formula	space group	system	functional	remark	relative energy of the true interstitial configuration, referenced to the most stable configuration with the atom on a host site [eV]
RuSi	Pm-3m	interstitial vanadium diffusion	PBEsol on r2SCAN geometries	not checked against measurements	0.03